With PET-OMat-S (machine-learned potential), we obtain for Pb₃Sn₅Se₈ (Cm) (remark: doubtful: it includes the strain energy of another functional's geometry) an energy of mixing ΔE_mix (reference states: SnSe and PbSe, both in space group Pnma) of 17.73 meV per atom.